Computed values

[r2SCAN] rock-salt MgSe in Fm-3m, Si substituting for Se, 1 in 27: computed widest gap near the Fermi level = 0.869 eV, computed gap between filled and empty levels = 0.000 eV; vs experiment: undoped MgSe (zinc blende, F-43m): band gap 4.05 eV (300 K)
[DD-PBE0+SOC] S6Se2Sn3Ti in C2, No. 5: computed widest gap near the Fermi level = 0.782 eV, computed gap between filled and empty levels = 0.782 eV
[HISS] ordered CsSrP0.5As0.5 in P4mm, No. 99, neutral P on the As site, 24-atom cell: computed widest gap near the Fermi level = 1.986 eV, computed gap between filled and empty levels = 1.986 eV
[GW (G0W0 from r²SCAN)] benitoite-type BaO9Si4: computed widest gap near the Fermi level = 7.014 eV, computed gap between filled and empty levels = 7.014 eV
[HSE06] As2BaNa4 in R-3m, No. 166, neutral Ba on the Na site (11-fold site), 28-atom cell: computed widest gap near the Fermi level = 1.210 eV, computed gap between filled and empty levels = 0.000 eV
[PBEsol] Al3N7Sc4 in R3m, No. 160: computed widest gap near the Fermi level = 0.251 eV, computed gap between filled and empty levels = 0.251 eV
[HSE06] ordered Si0.5Ge0.4Sn0.1 in Cm, No. 8: computed widest gap near the Fermi level = 0.784 eV, computed gap between filled and empty levels = 0.784 eV
[HISS+SOC] AsLa2O2SbZn2 in P4mm, No. 99: computed widest gap near the Fermi level = 0.905 eV, computed gap between filled and empty levels = 0.905 eV
[r2SCAN] MgZrRhAl in F-43m, Si substituting for Al, 1 in 8: computed widest gap near the Fermi level = 0.734 eV, computed gap between filled and empty levels = 0.000 eV
[r2SCAN] ordered Cd0.5Zn0.5Se0.25Te0.75 in P3m1, No. 156: computed widest gap near the Fermi level = 0.635 eV, computed gap between filled and empty levels = 0.635 eV
[r²SCAN+rVV10] ordered CaBr1.5Cl0.5 in Pm, No. 6, Bi substitutional on Ca (next to 5 Br and 1 Cl), 1 in 8: computed widest gap near the Fermi level = 2.115 eV, computed gap between filled and empty levels = 1.395 eV
[HSE06+D3(BJ)] 2H-S2W: computed widest gap near the Fermi level = 1.312 eV, computed gap between filled and empty levels = 1.312 eV; vs experiment: band gap 1.35 eV (2H, bulk)
[HSE06] ordered Mg0.5Hg0.5Se0.5Te0.5 in Pmm2, No. 25, neutral Te on the Se site, 32-atom cell: computed widest gap near the Fermi level = 1.250 eV, computed gap between filled and empty levels = 1.250 eV
[r2SCAN] Ga6AlAs5Sb2 in I-4m2, neutral As-on-Sb antisite, 28-atom cell: computed widest gap near the Fermi level = 0.664 eV, computed gap between filled and empty levels = 0.664 eV
[HSE06] AsB8N3P4 in Pmm2, No. 25: computed widest gap near the Fermi level = 1.236 eV, computed gap between filled and empty levels = 1.236 eV
[HSE06] Ca2MnO6Sb in C2/m, No. 12 (remark: not the ground state): computed widest gap near the Fermi level = 2.381 eV, computed gap between filled and empty levels = 2.381 eV, largest spin moment on one atom = 3.494 μB
[HSE06] K3NbO9Ta2 in Cmmm, No. 65: computed widest gap near the Fermi level = 3.255 eV, computed gap between filled and empty levels = 3.255 eV
[HSE06] Cl3K in P-1, No. 2: computed widest gap near the Fermi level = 3.733 eV, computed gap between filled and empty levels = 3.733 eV
[HSE06] Ag2VPO6 in C2/m, Ta substituting for V, 1 in 4: computed widest gap near the Fermi level = 2.778 eV, computed gap between filled and empty levels = 2.778 eV
[HSE06] GeO3Zn ilmenite, Cr substitutional on Zn, 1 in 8 (remark: doubtful): computed widest gap near the Fermi level = 1.877 eV
[DD-r²SCANH] ordered Mg0.25Cd0.75Te in P-43m, No. 215, Cu substitutional on Cd, 1 in 12: computed widest gap near the Fermi level = 1.545 eV
[GW (G0W0 from r²SCAN)] MgO7Zn6 in Cm, No. 8, neutral O monovacancy (site 7 of 7), 28-atom cell: computed widest gap near the Fermi level = 2.918 eV, computed gap between filled and empty levels = 2.918 eV
[PBEsol] ordered Ga0.75Al0.25P in I212121, No. 24, Sb substitutional on P (next to 1 Al and 3 Ga), 1 in 16: computed widest gap near the Fermi level = 1.213 eV, computed gap between filled and empty levels = 1.213 eV
[r2SCAN] BrClRbTl in P4/mmm, No. 123, neutral Cl on the Br site, 32-atom cell: computed widest gap near the Fermi level = 3.234 eV, computed gap between filled and empty levels = 3.234 eV
[HSE06] CaPb4S5 in I4/m: computed widest gap near the Fermi level = 1.745 eV, computed gap between filled and empty levels = 1.745 eV
[HISS+SOC] HfPt4S4Se6 in Cm, No. 8, Te substitutional on Se (site 3 of 6), 1 in 12: computed widest gap near the Fermi level = 1.093 eV, computed gap between filled and empty levels = 1.093 eV
[PBE0] NaNpCO5 in Pmn21 (remark: doubtful): computed widest gap near the Fermi level = 4.787 eV
[PBEsol] ordered Sc0.125In0.125Al0.75N in C2/m, No. 12, neutral interstitial N, 32-atom cell: computed widest gap near the Fermi level = 0.311 eV, computed gap between filled and empty levels = 0.000 eV
[evGW0@r²SCAN] CrKO8S2 in P-3, No. 147, F substitutional on O (4-fold site), 1 in 24: computed widest gap near the Fermi level = 3.434 eV
[HSE06] HfO6SiSn2 in R3, No. 146, neutral Hf on the Si site, 40-atom cell: computed widest gap near the Fermi level = 2.835 eV, computed gap between filled and empty levels = 2.835 eV
[r²SCANh] orthorhombic SrSnO3 in Pnma: computed widest gap near the Fermi level = 3.440 eV, computed gap between filled and empty levels = 3.440 eV; vs experiment: optical gap 4.06 eV (perovskite)
[r²SCAN+rVV10] Cu2GeHgS3Te in Cm, No. 8, P substitutional on Te, 1 in 4: computed widest gap near the Fermi level = 0.285 eV, computed gap between filled and empty levels = 0.000 eV